Simulation summary

Calculations on LiNbO3-type zinc metagermanate (+2% [112̄0] uniaxial strain) with HSE yield a theoretical bandgap energy of 3.56 eV.
With LDA, we obtain for Sr₄ZnAu (space group P4/mmm) a theoretical bandgap energy of 0.00 eV.
Calculations on WMoRuPt (space group Pmmm) with HSE12s+SOC yield an electronic density of states near the Fermi level (within about 0.2 eV) of 0.442 states/eV per atom and a ⟨vF⟩ of 7.013 10⁵ m/s.
Calculations on B19 TiPt (-1% isotropic strain within the (001) plane) with LDA yield an electronic density of states near the Fermi level (within about 0.2 eV) of 0.996 states/eV per atom and a ⟨vF⟩ of 3.414 10⁵ m/s.
Calculations on Al₂PSb (space group R3m) (+2.4% isotropic strain within the (0001) plane) with LC-ωPBE yield a theoretical bandgap energy of 5.42 eV.
Calculations on Ag₃SO₄F (space group P4̄3m) (lattice parameters set to Ag₃SeO₄F values) with HSE yield a theoretical bandgap energy of 2.65 eV.
Calculations on Ti₇GaN₂ (space group Fm3̄m) with SevenNet-0 (machine-learned potential) yield a bulk elastic modulus of 124 GPa.
Calculations on PdPtS₂ (space group Pmmm) with r²SCAN yield a theoretical bandgap energy of 0.17 eV.
Calculations on Ta₄W₃ (space group P6/mmm) with SevenNet-l3i5 (machine-learned potential) yield a G_Hill of 41.59 GPa, a Young's modulus (Voigt–Reuss–Hill average) of 117.5 GPa, an elastic stiffness constant C11 of 316.9 GPa, an elastic stiffness constant C12 of 216.2 GPa, an elastic stiffness constant C13 of 168.9 GPa and an elastic stiffness constant C33 of 285.5 GPa.
Calculations on Ca₃IrAl₃Si₂ (space group P6̄2m) with r²SCAN yield an average volume per atom of 19.8 Å3/atom.
With r²SCAN, we obtain for Tl₃SbSe₃ (space group R3m) an average volume per atom of 31.7 Å3/atom.
Calculations on Ba₂Cu₂CoO₂Se₂ (space group I4/mmm) with GGA-PBEsol yield a bulk elastic modulus of 77 GPa.